First-principles data

Formula	Symmetry	System	Functional	Remark	Result
nickel monosilicide	No. 62	Co solute, rich limits from the elemental reference phases or the onset of spontaneous vacancy formation, neglecting secondary compound phases	optB86b-vdW on r²SCAN geometries	the same calculation in r2SCAN missed its lab check; this route is in doubt	activation energy for Si-vacancy-mediated diffusion at equilibrium under Ni-rich conditions, referenced to the most stable site 2.66 eV; equilibrium activation energy Q for diffusion via Si vacancies in the Si-rich limit, measured from its lowest-energy site 5.60 eV
titanium disilicide	No. 70	Au solute, rich limits from the elemental reference phases or the onset of spontaneous vacancy formation, neglecting secondary compound phases	PBEsol on r²SCAN geometries	the same calculation in r2SCAN missed its lab check	activation energy for Si-vacancy-mediated diffusion at equilibrium under Ti-rich conditions, referenced to the most stable site 2.36 eV; equilibrium activation energy Q for diffusion via Si vacancies in the Si-rich limit, measured from its lowest-energy site 4.26 eV